r2SCAN+rVV10 run on Sr8PdZn2 (space group C2/m) finished: mean Bader charge on strontium atoms = 0.74 e, mean Bader charge on palladium atoms = -2.30 e, mean Bader charge on zinc atoms = -1.80 e
r²SCAN run on Na3TlF7 (space group Cm) finished: mean Bader charge on sodium atoms = 0.91 e, mean Bader charge on thallium atoms = 1.94 e, mean Bader charge on fluorine atoms = -0.67 e
r²SCAN run on CaIrZn (space group Imma) finished: mean Bader charge on calcium atoms = 1.32 e, mean Bader charge on iridium atoms = -1.31 e, mean Bader charge on zinc atoms = -0.01 e
r²SCAN run on Zr2MnAu (space group P4/mmm) finished: mean Bader charge on zirconium atoms = 1.10 e, mean Bader charge on manganese atoms = -0.78 e, mean Bader charge on gold atoms = -1.42 e
r²SCAN run on YHfCu2 (space group P4/mmm) finished: mean Bader charge on yttrium atoms = 1.50 e, mean Bader charge on hafnium atoms = 1.40 e, mean Bader charge on copper atoms = -1.45 e
r²SCAN run on cubic Ag2O (space group Pn-3m) finished: mean Bader charge on silver atoms = 0.51 e, mean Bader charge on oxygen atoms = -1.02 e
r²SCAN run on IrPdGa2 (space group P4/mmm) finished: mean Bader charge on iridium atoms = -0.92 e, mean Bader charge on palladium atoms = -0.49 e, mean Bader charge on gallium atoms = 0.70 e
r2SCAN+rVV10 run on NaAg2AuCl8 (space group P2/m) finished: mean Bader charge on sodium atoms = 0.88 e, mean Bader charge on silver atoms = 0.85 e, mean Bader charge on gold atoms = 0.87 e, mean Bader charge on chlorine atoms = -0.43 e
r²SCAN run on TbRh2B2C (space group I4/mmm) finished: mean Bader charge on terbium atoms = 1.83 e, mean Bader charge on rhodium atoms = -0.49 e, mean Bader charge on boron atoms = 0.77 e, mean Bader charge on carbon atoms = -2.40 e
r²SCAN run on Ti5Mn4 (space group P-3m1) finished: mean Bader charge on titanium atoms = 0.92 e, mean Bader charge on manganese atoms = -1.15 e
r²SCAN run on ScPt8 (space group I4/mmm) finished: mean Bader charge on scandium atoms = 1.71 e, mean Bader charge on platinum atoms = -0.21 e
r²SCAN run on A15 Nb3Bi finished: mean Bader charge on niobium atoms = 0.32 e, mean Bader charge on bismuth atoms = -0.97 e